DFT results

TiSiAs2O (Cm) by PBEsol => ρ 4.685 g cm⁻³, avg. NN distance rNN 2.007 Å, a-axis length 5.349 Å, cell length b 4.877 Å, unit-cell edge length c 7.043 Å, β angle of the conventional unit cell 111.1 deg
Ga₂AlAs₃ (Imm2, orthorhombic), biaxial ε∥ = -0.75%, (001) plane by PET-OMAD-S (machine-learned potential) => strain energy Es 0.788 meV/atom, half-trace of the in-plane stress tensor (compression negative) -0.744 GPa